Compound; Space group; System; Functional; Remark; Result
Si₆B₇P₇H₃₆; P2, no. 3; -; DD-r²SCANH; -; smallest vertical gap relative to the band gap Eg, both from DD-r2SCANH 0.00 eV
TmSc₃O₆; R3, no. 146; -; r2SCAN; -; ΔHf -3.88 eV per atom
NbCr₄Al₈; I4/mmm, no. 139; -; r2SCAN; -; net magnetic moment μ 0.00 μB/atom
Zr₂TiO₆; P-62m, no. 189; -; HSE06; -; calculated bandgap 2.80 eV
Zr₄CoPd₄Pb₄; P-42m, no. 111; (101) surface; r2SCAN; -; surface energy 1.41 J/m²
Li₁₁Nb₁₂O₃₆; P1, no. 1; -; r2SCAN; -; incompressibility 111 GPa
Ti₄NbWN₆; Cm, no. 8; -; r2SCAN; -; calculated bandgap 0.00 eV
Mn2Zn3Sb4; P-4m2; -; r²SCAN+rVV10; -; ΔHf 0.06 eV per atom
VRuAs; Pnma; -; r2SCAN; -; "maximum atomic magnetic moment μ_max 1.82 μB; saturation magnetic polarisation Js 0.00 T; absolute spin polarisation at the Fermi level 0.00 %; energy of the lowest non-ferromagnetic order relative to the ferromagnetic state -98.8 meV per magnetic atom"
CrSe (chromium monoselenide); P4/nmm, no. 129; -; HSE06; -; calculated minimum vertical gap between the valence and conduction bands 1.64 eV
BaMg₂P₂; P-3m1, no. 164; -; HSE06; -; calculated bandgap 1.79 eV
Ho₂Fe₂Ge₂C; C2/m, no. 12; -; r2SCAN; -; "crystallographic density Dx 8.71 g/cm^3; energy relative to competing phases -38 meV atom⁻¹; DOS at the Fermi level 0.28 per eV per atom"
Y2Mn2CoGa; C2/m; -; r2SCAN; -; incompressibility 76 GPa
SrCuMn2O5; Pnma; -; r²SCAN+U; -; calculated minimum vertical gap between the valence and conduction bands 1.47 eV
Al₃NbO₆; P1, no. 1; NM calculation; r2SCAN; -; ΔHf -3.06 eV per atom
RbCuS; Cmcm, no. 63; -; r²SCAN+rVV10; -; ΔHf -0.85 eV per atom
MnFeSe₂I; P2, no. 3; -; r²SCAN+rVV10; -; net magnetic moment μ 0.00 μB/atom
MgFeGe; P4/nmm, no. 129; -; PBEsol; -; incompressibility 97 GPa
TiCu₃Si₃; Pmn2₁, no. 31; -; r2SCAN; -; volume per atom 13.4 Å^3/atom
FeCN₃H₆S₂; C2/m, no. 12; -; r²SCAN+rVV10; -; "crystallographic density Dx 1.95 g/cm^3; energy relative to competing phases 8 meV atom⁻¹; cohesive energy (E_coh) 4.00 eV per atom"
Ta₂NbO₈; C2/m, no. 12; -; r2SCAN; -; volume per atom 13.3 Å^3/atom
Fe2Ga2Ge3; P-4m2; -; r2SCAN; the magnetic order is undecided; net magnetic moment μ 0.73 μB/atom
InSbTe; R-3m, no. 166; -; HSE06 with spin-orbit coupling; -; "energy gap Eg from HSE06 with spin-orbit interaction 0.00 eV; signed inversion gap at the HSE06 level (positive if normal, negative if inverted) -0.39 eV"
CuAuGeSe₃; Pna2₁, no. 33; -; r²SCAN+rVV10; -; calculated minimum vertical gap between the valence and conduction bands 0.96 eV
PtWO₄; P2₁/m, no. 11; NM calculation; B3LYP; -; "calculated minimum vertical gap between the valence and conduction bands 1.94 eV; crystallographic density Dx 4.68 g/cm^3"
Rb₃SeS₂; Pbam, no. 55; -; r²SCAN+rVV10; -; "rigidity modulus 13 GPa; elastic modulus (E) 32 GPa"
Zn₃MnO₄; P3m1, no. 156; -; r²SCAN+U; -; net magnetic moment μ 0.00 μB/atom
ScIrO₄; I4₁md, no. 109; -; r2SCAN; -; net magnetic moment μ 0.00 μB/atom
TiNb2Fe6Sn3; Immm; -; r2SCAN; -; incompressibility 143 GPa
ZrFe₄Al₈; I4/mmm, no. 139; -; r2SCAN; -; net magnetic moment μ 0.49 μB/atom
V₃O₅ (trivanadium pentoxide); C2/c, no. 15; -; r²SCAN+U; -; "rigidity modulus 63 GPa; elastic modulus (E) 164 GPa"
Ta4SnAs5; Cm; -; r²SCAN+rVV10; -; ΔHf -0.49 eV per atom